Simulation summary

At the LDA level, CdLiRbTe2 (I-4m2) shows a mh* (harmonic average over directions) of 0.325 m_e.
At the r²SCAN level, LuLaSi2O7 (C2) (remark: doubtful) shows a mh* (harmonic average over directions) of 1.947 m_e.